| Crystal | Space group | System | Functional | Remark | Base-10 logarithm of the number of vacancies per host atom needed to bind half of the oxygen atoms at 100 °C | Base-10 logarithm of the number of vacancies per host atom needed to bind half of the oxygen atoms at 400 °C | Base-10 logarithm of the number of vacancies per host atom needed to bind half of the oxygen atoms at 800 °C |
|---|---|---|---|---|---|---|---|
| NiSi2 | Fm-3m | O trapped at a vacancy of Ni | RPBE on rescaled r2SCAN geometries | not checked against measurements | -13.9 | -8.0 | -5.2 |